DFT results

At the phonons alone in r2SCAN, at 300 K level, BaRh (Cmcm) shows a r2SCAN electron mean free path at 300 K of 8.0 nm.

At the phonons alone in r2SCAN, at 300 K level, ThBeGe (P63/mmc) shows a r2SCAN electron mean free path at 300 K of 24.6 nm.